Calculated properties

Calculations on Pb substituting for Ta in 1T-TaS2 [P-3m1] (5.56% Pb) with HSE06+D3(BJ) (remark: doubtful: the cells may differ in a second way, such as a distortion that only some of them made, so their differences needn't come from the stated change) yield a DOS within ~0.4 eV of EF of 0.284 states/eV per atom.

Calculations on B2 RuAl with vdW-DF3-opt2 yield a DOS within ~0.4 eV of EF of 0.769 states/eV per atom.

Calculations on a neutral Ti interstitial in Ti4N [Pm-3m] (35-atom cell) with HSE06 yield a DOS within ~0.4 eV of EF of 0.619 states/eV per atom.

Calculations on Na₂Ba₆PN [P3̄m1] with WC yield a DOS within ~0.4 eV of EF of 0.982 states/eV per atom.

With BLYP, we obtain for YCu3Al2 [P6/mmm] a DOS within ~0.4 eV of EF of 0.471 states/eV per atom.

Calculations on Zr₂VCo₂Cu [C2/m] with r²SCAN yield a DOS within ~0.4 eV of EF of 1.005 states/eV per atom, a Voigt–Reuss–Hill shear modulus of 71.14 GPa, a Young's modulus (Voigt–Reuss–Hill average) of 187.4 GPa, an excess enthalpy over a mechanical mixture of R3̄m Zr₂VCo₃ and R3̄m Zr₂VCu₃ of 38.11 meV/atom, a Poisson's ratio (Voigt–Reuss–Hill average) of 0.317 and a polycrystalline longitudinal elastic wave velocity vl of 5.790 km s⁻¹.

With PBEsol, we obtain for neutral Oᵢ in CsRu₂As₂ [I4/mmm] (25 atoms per supercell) a DOS within ~0.4 eV of EF of 0.700 states/eV per atom.

Calculations on Zr2VSe6 [C2/m] with r²SCAN+D3(BJ) yield a DOS within ~0.4 eV of EF of 0.375 states/eV per atom, a spin polarization near EF of 66.39 % and a highest spin magnetic moment among all atomic sites of 1.429 μB.

With r²SCAN, we obtain for neutral Bi_Se (site 1 of 2) in Sc₄BiSe₃ [Pmmm] (32 atoms per supercell) a DOS within ~0.4 eV of EF of 0.547 states/eV per atom.

Calculations on Nb_Hf (5-fold site) in Hf₃S₄Te₂ [C2/m] (1 out of 9) with HSE06+D3(BJ) yield a DOS within ~0.4 eV of EF of 0.197 states/eV per atom.

Calculations on Se_Te in Zr₆RuTe₂ [P31m] (1 out of 6) with HSE06 yield a DOS within ~0.4 eV of EF of 0.540 states/eV per atom.

With r²SCAN+SOC, we obtain for Cl_B in La₃Pt₉ZnB₂ [P3̄m1] (1 out of 4) a DOS within ~0.4 eV of EF of 0.260 states/eV per atom.